DFT results

compound  space group  method  DOS effective mass of electrons m<sub>de</sub> [m_e]  minimum energy separation to the next conduction band for states near the CBM [eV]  m*<sub>e</sub> along the lightest axis [m_e]  electron effective mass in the heaviest direction [m_e]  energy separation to the next conduction band at the CBM [eV]  DOS effective mass m<sub>d</sub>* for holes [m_e]
Hg<sub>2</sub>SeBr<sub>2</sub>  I-4m2  r²SCAN+D4  0.15  2.62  0.14  0.20  2.76  1.85